Simulation summary

* BaI4 (P-1, #2), (100) slab, 17.2 Å film: MS1 (remark: doubtful: it includes the strain energy of another functional's geometry) surface energy γ 0.12 J m-2
* CrB-type LaGa, (100) slab, 8.9 Å film: rev-vdW-DF2 electron work function 2.87 eV
* NpS2 (P4/nmm, #129), (001) slab, 22.4 Å film: PBEsol+SOC mean density of states in a window of roughly ±0.2 eV centred on EF 1.765 states/eV per atom, max. atomic spin moment ms 3.161 μB, maximum on-site orbital magnetic moment (absolute value) 2.673 μB
* Ag7Cu2In3 (Pm, #6), Sn_In (12-fold site), 1 in 9: PET-MAD-S 1.6 (machine-learned potential) energy of substitution 0.29 eV
* In3Ga2AlSb6 (P-4m2, #115), Cd_Ga, 1 in 4: DFT-HSE06 calculated largest energy gap near the Fermi level 0.358 eV, calculated gap between the highest occupied and lowest unoccupied levels 0.000 eV
* Ti2NiAs (P21/m, #11), (010) slab, 7.1 Å film: DFT (LDA) electron work function 4.03 eV
* TiW2Al5 (P4/mmm, #123): DFT (LDA) mean density of states in a window of roughly ±0.4 eV centred on EF 0.636 states/eV per atom
* Ba2NiP (R3m, #160), (11-20) slab, 8.2 Å film: DFT-r2SCAN electron work function 2.21 eV